Simulation summary

* LaAgAl4Ge2 in R-3m, (10-10)-oriented surface, slab thickness = 3.7 Å: HISS work function 4.3 eV